Calculated properties

| Crystal | Case | Theory | Remark | Result |
|---|---|---|---|---|
| InGaZnO4 in a low-density amorphous state at 4.75 g/cm³ | O atom (bonded to 3 In and 1 Ga; 3.03 Å from the defect) at an O vacancy (charge +2; the missing O was bonded to 3 In and 1 Ga; nearest metals In at 2.4 Å, In at 2.6 Å, Ga at 2.7 Å, In at 3.0 Å and Zn at 3.6 Å) | LAK on r²SCAN geometries | such values missed their lab check; a learned potential made the glass; the structure isn't a minimum in HSE06; includes a lasting rearrangement of the glass; the sign means little, as η is near 1 | quadrupole coupling C_Q of ¹⁷O -2.75 MHz |
| amorphous phase of In-Ga-Zn-O with 2:1:2 cation stoichiometry | O atom (bonded to 4 In and 1 Zn at 1.99 to 2.63 Å), defect-free, quenched sample 2 | r²SCAN with semicore states | such values missed their lab check; a learned potential made the glass; the sign means little, as η is near 1 | quadrupole coupling C_Q of ¹⁷O 1.34 MHz |
| a-GaZnO (Ga:Zn = 5:1) | O atom (bonded to 4 Ga at 1.84 to 2.30 Å), defect-free, quenched sample 2 | r2SCAN | such values missed their lab check; a learned potential made the glass | quadrupole coupling C_Q of ¹⁷O 2.72 MHz; field-gradient asymmetry η 0.32 |
| a-InZnO (In:Zn = 1:1) | O atom (bonded to 2 In and 2 Zn at 1.99 to 2.42 Å), defect-free, quenched sample 2 | r²SCAN with semicore states | such values missed their lab check; a learned potential made the glass | quadrupole coupling C_Q of ¹⁷O 2.72 MHz |